HSE06+D3 gives C2H9N4O4P (No. 9) (remark: doubtful) a hole effective mass (harmonic mean over directions) of 5.168 mₑ.
PBEsol predicts that InSbSe3 (No. 9) has a mean atomic volume of 27.4 Å^3/atom.